First-principles data

[r2SCAN meta-GGA] regular Ge-Ge bond with added 2 H near the interface of GeO2 on Ge(001) (model 2), 0.0 Å into the Ge from interface 1 (remark: one site in one model; one charge is only metastable; the passivant doesn't stay bonded at the defect; the defect moves or rebonds away from this site; the same calculation in HSE06 missed its lab check): transition level above valence band of Ge (+2/+1) = -0.05 eV, transition level above valence band of Ge (+2/0) = -0.24 eV, transition level above valence band of Ge (+1/0) = -0.43 eV